At the PBEsol level, Ca5MgGe2O2 [Imm2, #44] shows a highest zone-centre vibration of the computed cell of 389.5 cm⁻¹. According to HSE06, ZrTi2Pt3GeSi2 [Cm] has a highest zone-centre vibration of the computed cell of 361.8 cm⁻¹ and an energy of mixing from Ti3Pt3GeSi2 and Zr3Pt3GeSi2 in the Imm2 structure of 11.96 meV/atom. At the MACE-MPA-0+D3(BJ) (machine-learned potential) level, Rb2VF4 [I4/mmm] (+1% biaxial strain in the (001) plane) shows a highest zone-centre vibration of the computed cell of 448.5 cm⁻¹, an energy relative to the unstrained cell of 1.198 meV/atom and a mean in-plane stress, positive in tension of 1.040 GPa. At the PBEsol level, Sc3SnC [Pm-3m] shows a highest zone-centre vibration of the computed cell of 533.0 cm⁻¹, a Poisson's ratio (Hill average) of 0.184, a longitudinal speed of sound in a polycrystal of 6.795 km/s, a transverse speed of sound in a polycrystal of 4.228 km/s and an elastic Debye temperature of 529.0 K. At the r2SCAN+rVV10 level, PbZnTe2 [Cm, #8] shows a highest zone-centre vibration of the computed cell of 211.8 cm⁻¹. At the r2SCAN+D3(BJ)-ATM level, AuAsO4 [C2/c, #15] shows a highest zone-centre vibration of the computed cell of 866.4 cm⁻¹. At the PBEsol level, alpha-LiMgP shows a highest zone-centre vibration of the computed cell of 347.5 cm⁻¹. At the rVV10 level, HfSnS4 [Cm, #8] shows a highest zone-centre vibration of the computed cell of 334.5 cm⁻¹. At the r²SCAN level, AlRh2Ni [P4/mmm] shows a highest zone-centre vibration of the computed cell of 359.6 cm⁻¹. According to PBEsol, K2In2PbSn [P4mm, #99] has a highest zone-centre vibration of the computed cell of 137.6 cm⁻¹. According to HSE06, AlNbO4 (aluminum niobate) [I-4m2, #119] has a highest zone-centre vibration of the computed cell of 947.6 cm⁻¹. At the PBEsol level, CsLaZnTe3 [Cmcm] shows a highest zone-centre vibration of the computed cell of 181.5 cm⁻¹. At the r²SCAN level, SrLa2F8 [C2/m, #12] shows a highest zone-centre vibration of the computed cell of 420.6 cm⁻¹. At the HSE06 level, Sr2Ti2SnO8 [C2/m, #12] shows a highest zone-centre vibration of the computed cell of 690.7 cm⁻¹. At the PBEsol level, VGa [P2_1/m, #11] (remark: doubtful: the cells may differ in a second way, such as a distortion that only some of them made, so their differences needn't come from the stated change) shows a highest zone-centre vibration of the computed cell of 313.6 cm⁻¹. At the HISS level, ordered In0.75Al0.25As0.25P0.75 [Pmm2, #25] shows a highest zone-centre vibration of the computed cell of 416.8 cm⁻¹ and an energy of mixing from In3AlP4 and In3AlAs4 in the Pmm2 structure of 4.339 meV/atom.